{"formula": "triclinic C20H18F2N2O4", "sg": "P-1, no. 2", "case": "P = 0.5 GPa", "xc": "HSE06+D3(BJ)", "remark": "doubtful: the cell isn't fully relaxed; without LO-TO splitting", "maximum zone-center phonon frequency (no LO-TO splitting) [cm⁻¹]": 3284}
{"formula": "hexagonal CoGeZr", "sg": "P63/mmc, no. 194", "xc": "MACE-MPA-0 (machine-learned potential)", "remark": "without LO-TO splitting", "maximum zone-center phonon frequency (no LO-TO splitting) [cm⁻¹]": 269}
{"formula": "trigonal Au5BiIn4", "sg": "P3m1, no. 156", "xc": "PET-OMAD-S (machine-learned potential)", "remark": "without LO-TO splitting", "maximum zone-center phonon frequency (no LO-TO splitting) [cm⁻¹]": 146}
{"formula": "hcp Ru", "sg": "P63/mmc", "case": "+1.6% biaxial strain in the (0001) plane", "xc": "GFN1-xTB (tight binding)", "remark": "without LO-TO splitting", "maximum zone-center phonon frequency (no LO-TO splitting) [cm⁻¹]": 199}